With r2SCAN+rVV10, we obtain for the band of the O-H stretch of OH bonded to Si (2 modes per cell) at the reacting site before the step O-SiMe3* + AlCl3 → O-AlCl2* + SiMe3Cl (earlier: SiMe3(NMe2) binds at O-H and loses NMe2 as HNMe2) on α-cristobalite SiO$_2$(101) surface with 4.9 single silanol groups per nm² (1.6 nm² surface cell) a mean length of the bonds involved in the stretch of 0.963 angstrom and a longitudinal interatomic force constant (Cartesian IFC) of the bond of 49.0 eV/Å².